DFT results

Within optB88-vdW//rev-vdW-DF2, Ru(tmm)(CO)3 adsorbed on Ru(0001) precovered with 7.5 NH per nm² (1.59 nm² cell, tmm: trimethylenemethane) (remark: the same calculation in rev-vdW-DF2 missed its lab check on clean surfaces; an adsorbed state may be short-lived) is found to have a change in adsorption energy relative to the clean surface (positive = weaker binding) of 0.82 eV.
Mo(N(CH3)2)4 adsorbed on Mo(110) precovered with 9.1 O per nm² (1.75 nm² cell) was studied in RPBE//rev-vdW-DF2 (remark: the same calculation in rev-vdW-DF2 missed its lab check on clean surfaces; an adsorbed state may be short-lived), where its change in adsorption energy relative to the clean surface (positive = weaker binding) equals 0.83 eV.
CH3OH on Rh(111) in the presence of preadsorbed acac (1.9 ligands/nm²) (1.57 nm² cell, acac: acetylacetonate) was studied in optB88-vdW//rev-vdW-DF2 (remark: the same calculation in rev-vdW-DF2 missed its lab check on clean surfaces; the clean surface's cell may differ in width), where its change in adsorption energy relative to the clean surface (positive = weaker binding) equals -0.34 eV.
AlH3(N(CH3)3) adsorbed on Al-terminated RuAl(100) precovered with 2.5 acac per nm² (1.61 nm² cell, acac: acetylacetonate) was studied in rev-vdW-DF2 (remark: this method missed its lab check on clean surfaces; the clean surface's cell may differ in width), where its change in adsorption energy relative to the clean surface (positive = weaker binding) equals 0.36 eV.
Ni(CO)4(ads) on (Al,Ni)-terminated NiAl(110) with C2H5(ads) already present at 4.3 nm⁻² (0.94 nm² cell) was studied in rev-vdW-DF2 (remark: this method missed its lab check on clean surfaces; it binds differently on the clean surface), where its change in adsorption energy relative to the clean surface (positive = weaker binding) equals 0.27 eV.
atomic H adsorbed on Al-terminated θ-CuAl2(001) precovered with 2.2 acac per nm² (1.83 nm² cell, acac: acetylacetonate) was studied in r2SCAN+rVV10//rev-vdW-DF2 (remark: the same calculation in rev-vdW-DF2 missed its lab check on clean surfaces; the layer has a lower arrangement that the search missed; the clean surface's cell may differ in width), where its change in adsorption energy relative to the clean surface (positive = weaker binding) equals -0.37 eV.
NH2 adsorbed on Ir(111) precovered with 1.9 acac per nm² (1.61 nm² cell, acac: acetylacetonate) was studied in rev-vdW-DF2 (remark: this method missed its lab check on clean surfaces; the clean surface's cell may differ in width), where its change in adsorption energy relative to the clean surface (positive = weaker binding) equals 0.16 eV.
Within optB88-vdW//rev-vdW-DF2, atomic Si adsorbed on Ni/Si-terminated NiSi(111) precovered with 2.6 Si per nm² (1.54 nm² cell) (remark: the same calculation in rev-vdW-DF2 missed its lab check on clean surfaces; the clean surface's cell may differ in width) is found to have a change in adsorption energy relative to the clean surface (positive = weaker binding) of 0.78 eV.
Within r2SCAN+rVV10//rev-vdW-DF2, Mo((CH3)3CN)2(N(CH3)2)2 adsorbed on Si-terminated tetragonal MoSi2(112) precovered with 15.7 Si per nm² (1.65 nm² cell) (remark: the same calculation in rev-vdW-DF2 missed its lab check on clean surfaces; the surface itself rearranges; the layer rearranges into a lower form than its reference; the search may have missed a lower arrangement of the layer; the layer is metastable; it binds differently on the clean surface) is found to have a change in adsorption energy relative to the clean surface (positive = weaker binding) of 0.12 eV.
Within r2SCAN+rVV10//rev-vdW-DF2, Si2H6 adsorbed on Si-terminated C54-TiSi2(111) precovered with 4.4 CH3CH(CH3)O per nm² (1.36 nm² cell) (remark: the same calculation in rev-vdW-DF2 missed its lab check on clean surfaces; the surface itself rearranges; the layer rearranges into a lower form than its reference; an adsorbed state may be short-lived; the search may have missed a lower arrangement of the layer; it binds differently on the clean surface) is found to have a change in adsorption energy relative to the clean surface (positive = weaker binding) of 0.37 eV.
Within optB88-vdW//rev-vdW-DF2, Si3H8 adsorbed on Ru/Si-terminated CsCl-type RuSi(110) precovered with 1.2 dmbd per nm² (1.7 nm² cell, dmbd: 2,3-dimethylbutadiene) (remark: the same calculation in rev-vdW-DF2 missed its lab check on clean surfaces; an adsorbate has partly split; it may split as it lands; the clean surface's cell may differ in width) is found to have a change in adsorption energy relative to the clean surface (positive = weaker binding) of 0.19 eV.